Computed values

Within HSE06-D3(BJ)//r2SCAN+rVV10, the reaction O-H* + Ru(EtCp)2 → O-Ru(EtCp)* + EtCpH (Ru(EtCp)2 = bis(ethylcyclopentadienyl)ruthenium) at a full inhibitor layer of tris(dimethylamino)(methyl)silane (bound by SiMe(NMe2)3 + H* → SiC5H15N2* + C2H7N; 1.4 per nm²) on amorphous SiO2 with 4.1×10¹⁴ OH/cm² (cell footprint 1.45 nm²) (remark: not checked against measurements; one patch of a glass that a learned potential made; the slab has a lower form) is found to have a transition-state energy (relative to the separated reactants) of 1.80 eV, an activation barrier (from the adsorbed state) of 2.76 eV, a reaction energy (from the separated reactants to the adsorbed products) of 0.89 eV and a reaction energy (from the separated reactants to the separated products) of 2.26 eV.